Calculated properties

Crystal & Symmetry & Case & Theory & Remark & Result \\
\hline
orthorhombic Y2TiO5 & Pnma & Zn interstitial defect & r²SCAN, against HSE06's band edges & - & defect's donor level, below the conduction-band bottom 1.66 eV; defect's acceptor level, above the valence-band top 4.56 eV; defect's deepest level, from the nearer band edge 1.66 eV \\
AlSiCN & P3m1 & P interstitial defect & r²SCAN, against HSE06's band edges & - & defect's donor level, below the conduction-band bottom 2.64 eV; defect's acceptor level, above the valence-band top 2.59 eV; defect's deepest level, from the nearer band edge 1.83 eV \\
β-silicon triboride & - & Co-on-Si substitution & r²SCAN, against HSE06's band edges & - & defect's donor level, below the conduction-band bottom 1.81 eV; defect's acceptor level, above the valence-band top 1.12 eV; defect's deepest level, from the nearer band edge 1.06 eV \\
4H-silicon carbide & - & Au-on-Si substitution & r²SCAN, against HSE06's band edges & - & defect's donor level, below the conduction-band bottom 2.38 eV; defect's acceptor level, above the valence-band top 1.76 eV \\
scandium(III) selenide (Sc2Se3) & Fddd & Be interstitial defect & a hydrogen-like model (on r²SCAN's band mass) & a hydrogen-like estimate & defect's donor level, below the conduction-band bottom 0.02 eV; defect's deepest level, from the nearer band edge 0.06 eV \\
Te2SeO7 & Pmn2_1 & N-on-Se substitution & r²SCAN+rVV10, against HSE06's band edges & - & defect's donor level, below the conduction-band bottom 2.80 eV; defect's acceptor level, above the valence-band top 1.75 eV; peak of the defect's emission 1.86 eV; defect's classical barrier to capture 0.84 eV \\
ordered In0.5Ga1.5O3 & P-1 & Al-on-Ga substitution & r²SCAN, against HSE06's band edges & - & defect's donor level, below the conduction-band bottom 3.08 eV; defect's deepest level, from the nearer band edge 0.68 eV \\
Ga4TiO8 & C2/m & K interstitial defect & r²SCAN, against HSE06's band edges & - & defect's donor level, below the conduction-band bottom 0.75 eV; defect's deepest level, from the nearer band edge 0.75 eV \\